First-principles data

The La(Al)–Zn(Al) center in sapphire (aluminum oxide) (charge 0, spin 1/2, about C1 symmetry, nucleus: O with 4 Al at 1.85 to 1.98 Å, 2.54 Å from the atom with the most spin) was studied in HSE06, where its oxygen-17 hyperfine interaction tensor eigenvalue closest to zero equals 0.88 MHz, its ¹⁷O principal hyperfine coupling constant (middle by magnitude) equals 0.92 MHz, its ¹⁷O A-tensor eigenvalue of largest magnitude equals -16.5 MHz and its core correction A_1c to the ¹⁷O Fermi-contact hyperfine coupling equals 4.60 MHz.
Within HSE06, C on O's site next to Lu on Hf's site in monoclinic HfO2 in P21/c (charge +2, spin 1/2, on the O site with 3 Hf at a mean 2.08 Å, about C1 symmetry, nucleus: O with 4 Hf at 2.12 to 2.28 Å, 2.56 Å from the atom with the most spin) is found to have an oxygen-17 hyperfine interaction tensor eigenvalue closest to zero of -6.57 MHz, a ¹⁷O principal hyperfine coupling constant (middle by magnitude) of -6.74 MHz, a ¹⁷O A-tensor eigenvalue of largest magnitude of -14.8 MHz and a core correction A_1c to the ¹⁷O Fermi-contact hyperfine coupling of 1.68 MHz.